Computed values

With r²SCAN+SOC, we obtain for CaLaCo4P4 (P4/mmm) a net magnetization of 0.30 μB per atom.